Calculated properties

Task: estimate the Boltzmann equation in r²SCAN result for Ac6IrO12 [R-3] (temperature: 300).
Answer: mean fractional phonon linewidth at T = 300 K from r²SCAN Boltzmann transport calculations 2.23 % and r2SCAN BTE coherent share of κ_lat at 300 K 9.00 %

Task: estimate the Boltzmann equation in r²SCAN result for AlEr2Te [Cmcm] (temperature: 300).
Answer: mean fractional phonon linewidth at T = 300 K from r²SCAN Boltzmann transport calculations 0.88 % and r2SCAN BTE coherent share of κ_lat at 300 K 1.45 %

Task: estimate the Boltzmann equation in r²SCAN+rVV10 result for Sr2AuSb [Fm-3m] (temperature: 300).
Answer: mean fractional phonon linewidth at T = 300 K from r²SCAN Boltzmann transport calculations 8.74 %